{"compound": "Ba2MnGaS5", "space_group": "Cmc21", "method": "r²SCAN+rVV10", "slope of E_g versus pressure [meV/GPa]": -25.1, "calculated V(dE_g/dV) [eV]": 1.14, "calculated direct-gap volume deformation potential a_V [eV]": 1.14, "volume scaling exponent of the magnetic moment": 0.13, "bulk modulus under hydrostatic loading [GPa]": 45.2}
{"compound": "CrTi2(PO4)3", "space_group": "C2/c, No. 15", "method": "r²SCAN+U", "slope of E_g versus pressure [meV/GPa]": -2.4, "calculated V(dE_g/dV) [eV]": 0.33, "calculated direct-gap volume deformation potential a_V [eV]": 0.33, "volume scaling exponent of the magnetic moment": 0.25, "bulk modulus under hydrostatic loading [GPa]": 138}
{"compound": "InCrF3", "space_group": "P-1, No. 2", "method": "r²SCAN+U+rVV10", "slope of E_g versus pressure [meV/GPa]": -111, "calculated V(dE_g/dV) [eV]": 2.45, "calculated direct-gap volume deformation potential a_V [eV]": 3.24, "volume scaling exponent of the magnetic moment": 0.23, "bulk modulus under hydrostatic loading [GPa]": 22.0}
{"compound": "ScAlO3", "space_group": "P21/m", "method": "r²SCAN", "slope of E_g versus pressure [meV/GPa]": 22.7, "calculated V(dE_g/dV) [eV]": -3.62, "calculated direct-gap volume deformation potential a_V [eV]": -3.03, "bulk modulus under hydrostatic loading [GPa]": 160, "expt.": "ScAlO3 (GdFeO3-type perovskite, Pnma): bulk modulus = 218 GPa (isothermal, from high-pressure compression)"}
{"compound": "MgGaRhO4", "space_group": "P4122, No. 91", "method": "r²SCAN", "slope of E_g versus pressure [meV/GPa]": 9.7, "calculated V(dE_g/dV) [eV]": -1.81, "calculated direct-gap volume deformation potential a_V [eV]": -1.82, "bulk modulus under hydrostatic loading [GPa]": 187}
{"compound": "TaMo2O6", "space_group": "P42nm, No. 102", "method": "r²SCAN+U", "slope of E_g versus pressure [meV/GPa]": -5.1, "calculated V(dE_g/dV) [eV]": 1.20, "calculated direct-gap volume deformation potential a_V [eV]": 1.47, "volume scaling exponent of the magnetic moment": 0.27, "bulk modulus under hydrostatic loading [GPa]": 237}
{"compound": "Mg2CoNb2O8", "space_group": "C2/c, No. 15", "method": "r²SCAN+U", "slope of E_g versus pressure [meV/GPa]": -22.6, "calculated V(dE_g/dV) [eV]": 3.42, "calculated direct-gap volume deformation potential a_V [eV]": 3.57, "volume scaling exponent of the magnetic moment": -0.02, "bulk modulus under hydrostatic loading [GPa]": 151}
{"compound": "Fr2TeBr4Cl2", "space_group": "I4/mmm, No. 139", "method": "r²SCAN+rVV10", "slope of E_g versus pressure [meV/GPa]": -157, "calculated V(dE_g/dV) [eV]": 2.29, "calculated direct-gap volume deformation potential a_V [eV]": 1.22, "bulk modulus under hydrostatic loading [GPa]": 14.6}
{"compound": "Sr2La2MgMnO8", "space_group": "C2/m, No. 12", "method": "r²SCAN+U", "slope of E_g versus pressure [meV/GPa]": 18.6, "calculated V(dE_g/dV) [eV]": -2.63, "calculated direct-gap volume deformation potential a_V [eV]": -2.65, "volume scaling exponent of the magnetic moment": 0.43, "bulk modulus under hydrostatic loading [GPa]": 141}
{"compound": "BaCeN2", "space_group": "P63/mmc, No. 194", "method": "r²SCAN", "slope of E_g versus pressure [meV/GPa]": -11.6, "calculated V(dE_g/dV) [eV]": 1.32, "bulk modulus under hydrostatic loading [GPa]": 114}
{"compound": "KTlBr2", "space_group": "P4/mmm", "method": "r²SCAN+rVV10", "slope of E_g versus pressure [meV/GPa]": -187, "calculated V(dE_g/dV) [eV]": 3.72, "calculated direct-gap volume deformation potential a_V [eV]": 3.72, "bulk modulus under hydrostatic loading [GPa]": 19.9}
{"compound": "C12H24CuN10O8", "space_group": "P-1", "method": "r²SCAN+rVV10", "slope of E_g versus pressure [meV/GPa]": -115, "calculated V(dE_g/dV) [eV]": 1.99, "calculated direct-gap volume deformation potential a_V [eV]": 2.00, "bulk modulus under hydrostatic loading [GPa]": 17.4}